| Formula | System | Method | Remark | Quadrupole coupling C_Q of ¹⁷O [MHz] | Field-gradient asymmetry η |
|---|---|---|---|---|---|
| amorphous-phase InGaZnO4 | O atom (bonded to 1 In, 1 Ga and 1 Zn; 2.58 Å from the defect) at an O vacancy (charge +2; the missing O was bonded to 1 Ga and 2 Zn; nearest metals Zn at 1.9 Å, Ga at 2.1 Å, Zn at 2.6 Å, Zn at 2.8 Å and Zn at 3.3 Å) | r²SCAN | such values missed their lab check; a learned potential made the glass | 4.36 | 0.43 |